Calculated properties

formula & symmetry & functional & result \\
\hline
NaMoSiO5 & #15 & r²SCAN+U & m_e*[001] 0.73 m_0; b-axis electron effective mass 2.7 m_0; m_e* (⊥ bc) 4.4 m_0 \\
Fr2MnPo2 & #72 & r²SCAN+rVV10 & m_e*[001] 0.21 m_0; conduction-band effective mass along a 0.22 m_0; b-axis electron effective mass 0.22 m_0 \\
Ca4SnS5 & #79 & DFT (r2SCAN) & effective mass of electrons in the (001) plane 0.51 m_0; m_e*[001] 0.42 m_0 \\
La2MgMoO6 & P21/c & r²SCAN+U & conduction-band effective mass at 6° from the a axis 21 m_0; m_e* at 6° from the ab-plane normal 21 m_0 \\
CsGa3S5 & #14 & r²SCAN+rVV10 & m_e* at 9° from the (100) plane normal 0.35 m_0; b-axis electron effective mass 0.38 m_0; electron effective mass along a direction 9° from [001] 0.55 m_0 \\
Li3Sc3HfS8 & #166 & DFT (r2SCAN) & effective mass of electrons in the (001) plane 0.62 m_0; m_e*[001] 1.1 m_0 \\
KAgMgCl4 & #11 & r²SCAN+rVV10 & conduction-band effective mass along a 0.44 m_0; b-axis electron effective mass 0.45 m_0; m_e* (⊥ ab) 0.51 m_0 \\
C12H30Cl2N2NiO6 & #2 & r²SCAN+rVV10 & electron effective mass at 2° from [111] 27 m_0 \\
AgBi2CuO2S2 & #115 & DFT (r2SCAN) & effective mass of electrons in the (001) plane 0.25 m_0; m_e*[001] 0.59 m_0 \\
Hg2Cd3SeS4 & #119 & r²SCAN+rVV10 & effective mass of electrons in the (001) plane 0.084 m_0; m_e*[001] 0.099 m_0 \\
TlV3O6(SeO3)2 & #173 & DFT (r2SCAN) & effective mass of electrons in the (001) plane 8.9 m_0; m_e*[001] 24 m_0 \\
strontium tantalum oxynitride (SrTaO2N) & #20 & DFT (r2SCAN) & conduction-band effective mass along a 0.38 m_0; m_e*[001] 0.43 m_0; b-axis electron effective mass 2.1 m_0 \\